According to r2SCAN+U, Ba4NiFe3O12 in R-3m, #166 has a net magnetic moment μ of 0.60 Bohr magnetons per atom. According to r2SCAN+rVV10, Rb3Ac3PaSe8 in R-3m, #166 has a net magnetic moment μ of 0.07 Bohr magnetons per atom. At the r2SCAN+rVV10 level, Tl3Ac2NpS6 in C2/m, #12 shows a net magnetic moment μ of 0.00 Bohr magnetons per atom. According to DFT-r2SCAN, ScFeNiGe2 in I-4m2, #119 has a net magnetic moment μ of 0.00 Bohr magnetons per atom. At the DFT-r2SCAN level, YCrFe11 in Imm2, #44 shows a net magnetic moment μ of 1.88 Bohr magnetons per atom. At the DFT-r2SCAN level, CuRhVS4 in Imma, #74 shows a net magnetic moment μ of 0.17 Bohr magnetons per atom. At the DFT-r2SCAN level, VPd6Cu5 in Cmmm, #65 shows a net magnetic moment μ of 0.00 Bohr magnetons per atom. According to DFT-r2SCAN, FeNiPt4 in Cmmm, #65 has a net magnetic moment μ of 0.96 Bohr magnetons per atom. At the DFT-r2SCAN level, Sc6InAl3 in P21/m shows a net magnetic moment μ of 0.00 Bohr magnetons per atom. At the DFT-r2SCAN level, Cr2Mn4Al3C3 in C2/c, #15 shows a net magnetic moment μ of 0.00 Bohr magnetons per atom. At the r2SCAN+U level, Cs2U3MoO12 in R-3m, #166 shows a net magnetic moment μ of 0.11 Bohr magnetons per atom. At the DFT-r2SCAN level, YAg2F6 in C2/m, #12 shows a net magnetic moment μ of 0.11 Bohr magnetons per atom.